{"formula": "reactant complex of the gas-phase protolysis Nb((CH3)3CN)(N(CH3)2)3 + H2O2 → Nb((CH3)3CN)(N(CH3)2)2(OOH) + HN(CH3)2", "case": "singlet state", "xc": "ωB97X-D3(BJ)", "r_Nb–N (bond cleaved in the reaction) [Å]": 2.03, "MBO(Nb–N) for the bond broken during the reaction": 0.74, "r_H–O (bond cleaved in the reaction) [Å]": 0.98, "MBO(H–O) for the bond broken during the reaction": 0.93, "Nb–O distance (bond formed in the reaction) [Å]": 3.41, "MBO(Nb–O) for the bond formed during the reaction": 0.16}
{"formula": "gas-phase protolysis Nb((CH3)3CN)(N(CH3)2)3 + N2H4 → Nb((CH3)3CN)(N(CH3)2)2(NH2NH) + HN(CH3)2", "xc": "ωB97X-D3(BJ)", "distance between the newly bonded Nb and N atoms in the first product [Å]": 2.00, "first-product Mayer bond order for the newly created Nb–N bond": 0.93, "Hirshfeld charge q(Nb) in the first product [e]": 0.77, "interatomic distance R(H-N) of the newly created bond in the second product [Å]": 1.01, "Mayer's bond order for the new hydrogen-nitrogen bond in the second-listed product": 0.98}
{"formula": "transition state in the aqueous cleavage of the Nb-N bond of NbO(OH)2-NHNbO(OH)2 (a cluster model of the oxidised surface of a nitride of Nb) by OH⁻", "case": "3 further explicit waters, etchant at 1 mol/L, hydrolysis; at this point: Nb-N breaks", "xc": "B3LYP-D4/C-PCM", "Nb-N bond distance (bond to the leaving group) [Å]": 3.165, "absolute value of the imaginary frequency [cm⁻¹]": 112}